We ran DFT (r2SCAN) on CaAg (space group Cmcm) and found that its shear modulus G is 15 GPa and its elastic modulus is 39 GPa.
When Ba8Sr8Ca7GdMo8O47N (space group P1) is calculated with DFT (r2SCAN), the average volume per atom is 14.4 Å^3/atom.
When the (101) surface of Cd3(BO3)2 (space group Pnnm) is calculated with the study of adsorption in HSE06 (starting from r2SCAN's structures), the H2O adsorption energy (HSE06) is -0.68 eV.
We ran DFT (r2SCAN) on ThV2SiCP (space group P4/mmm, no. 123) and found that its net spin moment is 0.00 Bohr magnetons per atom.
When chalcopyrite lithium gallium telluride(110) surface (against: water) is calculated with band alignment in G0W0 (on r2SCAN's bands) (remark: about 0.3 eV more on a face of like energy), the G₀W₀ band-edge margin for HER at pH 7 is 0.46 eV and the lower of the G0W0 driving forces for HER and OER on the most stable facet at pH 7 is 0.46 eV.
When Hg6Si2O7 (space group C2/m) is calculated with hybrid DFT (HSE06), the calculated VBM–CBM gap is 2.34 eV.
When the (101) surface plane of rhodium iridium phosphide (RhIrP) (space group P4/nmm, no. 129) is calculated with DFT (r2SCAN), the surface energy γ is 1.87 J/m².
We ran DFT (r2SCAN) on strontium zirconium nitride (SrZrN2) (space group P63/mmc, no. 194) and found that its formation energy per atom is -1.56 eV per atom.